DFT results

We ran r2SCAN on a neutral Pd interstitial in YPtPdIn in P63mc (32-atom cell) and found that its N(E) within ~0.4 eV of EF is 0.478 states/eV per atom.
When neutral oxygen in an interstitial position (O(i)) in Sc4InAlN6 in #10 (24-atom cell) is calculated with DD-r2SCANH, the computed largest energy gap near the Fermi level is 2.110 eV and the computed energy gap between occupied and unoccupied states is 2.110 eV.